First-principles data

film of body-centered cubic Mo(110) on orthorhombic Si2N2O(110); r²SCAN+rVV10; shortest distance across 2.24 Å; interface dipole -0.121 eV
Fm-3m NbN(100) on Ia-3 Mg3P2(100); r²SCAN+rVV10; shortest distance across 2.11 Å; interface dipole 0.488 eV
Im-3m Mo(100) on Fm-3m SrSe(100); r²SCAN+rVV10; shortest distance across 2.89 Å; interface dipole 2.03 eV
film of tetragonal TaO2(100) on orthorhombic InSbS3(001); r²SCAN+rVV10; shortest distance across 2.38 Å; interface dipole -0.257 eV
film of cubic V3Sn(110) on cubic BAs(110); r²SCAN+rVV10; shortest distance across 2.08 Å; interface dipole -1.34 eV
film of face-centered cubic Pd(110) on bixbyite Dy2O3(110); r²SCAN+rVV10; shortest distance across 2.05 Å; interface dipole 2.12 eV
film of orthorhombic InS(010) on cubic Si(111), fit 2; r²SCAN+rVV10; shortest distance across 2.16 Å
film of rock-salt NbN(100) on orthorhombic perovskite YScO3(001); r²SCAN+rVV10; shortest distance across 2.05 Å; interface dipole 0.372 eV